Simulation summary

Crystal  Symmetry  Functional  Result
YbIrIn$_5$  #123  r2SCAN  unscreened intraband plasma energy 4.45 eV; lowest bare plasma energy over all polarisations 4.09 eV; lowest plasmon energy 12.39 eV; plasmonic figure of merit −ε′/ε″ at 633 nm 0.25; solar absorptance at zero transmittance 38 %; T$_{vis}$ of a 10 nm film 21 %
NbRhPtCu  #119  r2SCAN  lightness in the CIE L*a*b* color space 79; color coordinate a* 0.00; CIELAB b* 0.00; chroma (C*$_{ab}$) 1
ZrFe$_2$SiP  #107  r2SCAN  3p orbital population per P atom (occupied states) 3.6; occupied P 3p band center relative to the Fermi level -5.36 eV
HfRhIrGa  #119  r2SCAN  average interband dielectric loss factor ε″ over the 800–2500 nm band 11
AuZn$_2$  #139  r2SCAN  C$_{abs}$/V of a small sphere in water (400–700 nm) 15 μm²/μm³; C$_{abs}$/V of a small sphere in water (700–1350 nm) 1.7 μm²/μm³
Sr$_2$Ag$_3$Al$_5$  #72  r2SCAN  Drude plasma frequency 4.14 eV; r.m.s. Fermi speed 5.73 ×10⁵ m/s; product of electrical resistivity ρ and carrier mean free path λ 17.7 ×10⁻¹⁶ Ω m²; minimum unscreened plasma frequency 4.09 eV; maximum plasma energy ħω_p 4.17 eV; resistivity–mean free path product along the best axis 16.6 ×10⁻¹⁶ Ω m²
Fe$_5$B$_6$  #65  r2SCAN  elastic tensor component C$_{44}$ 168 GPa; elastic tensor component C$_{55}$ 183 GPa; elastic tensor component C$_{66}$ 170 GPa
La6FeSn2  Fm-3m  r2SCAN  imaginary part of the interband dielectric function at 0.5 eV 46; imaginary part of the interband dielectric function at 0.75 eV 48; imaginary part of the interband dielectric function at 1 eV 30; imaginary part of the interband dielectric function at 1.25 eV 29; imaginary part of the interband dielectric function at 1.5 eV 20; imaginary part of the interband dielectric function at 2 eV 17
SrAu2Zn2In  P-3m1  r2SCAN  Drude plasma frequency 6.32 eV; r.m.s. Fermi speed 9.77 ×10⁵ m/s; product of electrical resistivity ρ and carrier mean free path λ 12.9 ×10⁻¹⁶ Ω m²; minimum unscreened plasma frequency 3.18 eV; maximum plasma energy ħω_p 7.41 eV; resistivity–mean free path product along the best axis 9.85 ×10⁻¹⁶ Ω m²
InIBr$_2$  #2  HSE06  computed energy band gap 2.88 eV
Y$_2$AlGe  #38  r2SCAN  Drude plasma frequency 2.38 eV; r.m.s. Fermi speed 3.96 ×10⁵ m/s; product of electrical resistivity ρ and carrier mean free path λ 36.6 ×10⁻¹⁶ Ω m²; minimum unscreened plasma frequency 1.01 eV; maximum plasma energy ħω_p 3.81 eV; resistivity–mean free path product along the best axis 14.8 ×10⁻¹⁶ Ω m²
BaSrCaWO6  P-1  r²SCAN shifted to the HSE06 gap  index of refraction at 38° to the b-axis for a wavelength of 589 nm 2.07; refractive index n for 589 nm light polarised at 20° to the c axis 2.08; real part of the refractive index at 589 nm with the electric field 35° off the a axis 2.09
Cs$_2$TlP  #44  r²SCAN+rVV10  hole effective mass along the c axis 0.68 m₀; a-axis hole effective mass 2.4 m₀; effective mass of holes in the b direction 48 m₀
PdAlPaO$_6$  #149  r2SCAN  electron density-of-states effective mass 13 m₀; effective density of states for electrons at room temperature 1.2e+21 cm^-3; energy separation to the next conduction band 0.05 eV; effective mass (holes) 3.1 m₀; hole DOS mass m$_{dh}$ 5.9 m₀; effective density of states in the valence band at room temperature 3.6e+20 cm^-3
Ca3Zn3Ga8  Immm  r2SCAN  imaginary part of the interband dielectric function at 0.5 eV 81; imaginary part of the interband dielectric function at 0.75 eV 44; imaginary part of the interband dielectric function at 1 eV 33; imaginary part of the interband dielectric function at 1.25 eV 35; imaginary part of the interband dielectric function at 1.5 eV 34; imaginary part of the interband dielectric function at 2 eV 32
Li$_2$AgRhF$_8$  #65  r2SCAN  largest sphere-integrated spin magnetic moment 0.58 μ_B